Calculated properties

At the r2SCAN-D4//rev-vdW-DF2 level, the sublimation Ti2(OiPr)6Cl2(s) → Ti2(OiPr)6Cl2(g) (molecular solid, SG P43212, 4 f.u./primitive cell) (remark: the same calculation in rev-vdW-DF2 missed its lab check on differences between like compounds) shows a static sublimation energy (no vibrations) of 119.0 kJ/mol, a sublimation enthalpy at 298 K of 115.9 kJ/mol and a D4 dispersion part of the static sublimation energy of 78.7 kJ/mol.